| Crystal | Symmetry | Case | Theory | Remark | Result |
|---|---|---|---|---|---|
| ZrGa$_{2}$ (010) surface | No. 65 | t$_{film}$ = 12.8 Å | DFT-PBEsol | - | surface energy 1.38 J/m2 |
| BaNi$_{2}$Ga$_{2}$ (100) surface | No. 139 | t$_{film}$ = 10.4 Å | DFT (r2SCAN) | - | surface energy 0.89 J/m2 |
| Ba$_{3}$MnGe$_{2}$O$_{8}$ | No. 164 | neutral O monovacancy (2-fold site), 28-atom supercell, referenced to the pure elements | hybrid DFT (HSE06) | doubtful: it includes the strain energy of another functional's geometry | defect formation energy 3.63 eV |
| Hf$_{3}$TaSiGe | No. 39 | - | DFT-PBEsol | - | volume 17.8 Å³/atom |
| CdI2-type NiO$_{2}$ | - | Br incorporated on the O sublattice, x_Br = 16.7% | PBEsol+DMFT | - | largest lasting moment of a d shell in the paramagnet 0.327 μB; largest instantaneous moment of a d shell 1.249 μB |
| CaLa$_{4}$Ag$_{5}$ (110) surface | No. 123 | t$_{film}$ = 7.8 Å | HISS | - | work function 2.94 eV |
| Fe2CoPt | I-4m2 | neutral Fe vacancy (site 2 of 2), 36-atom cell, from the pure elements | PET-OMat-S (machine-learned potential) | - | defect formation energy 1.46 eV |
| ordered In$_{0.25}$Ga$_{0.75}$As$_{0.25}$Sb$_{0.75}$ | No. 160 | - | DFT-PBEsol | - | lowest optical phonon at the zone centre (negative if imaginary) 30.63 cm⁻¹ |
| zircon-type HoVO$_{4}$ | - | - | TASK | - | net moment 0.67 μB/atom |
| Rb2H2SeO2Cl4 | Cmc21 | - | DD-RSH-CAM | - | calculated widest gap near the Fermi level 5.244 eV; calculated gap between filled and empty levels 5.244 eV |
| CaPd$_{2}$GeSi | No. 107 | - | r2SCAN+SOC | - | energy of formation -0.78 eV/atom |
| W$_{2}$S$_{5}$O | No. 139 | - | DFT-PBEsol | - | energy of formation -0.35 eV/atom |